orthorhombic Al₃InO₄Cl₄ (Fmm2, no. 42) / LDA / mixing energy relative to InOCl and AlOCl in the Pmmn structure 35.58 meV/atom
orthorhombic AlInO₂Cl₂ (Pmm2, no. 25) / LDA (remark: doubtful: the cell and its end members may not have kept one structure) / mixing energy relative to InOCl and AlOCl in the Pmmn structure 82.69 meV/atom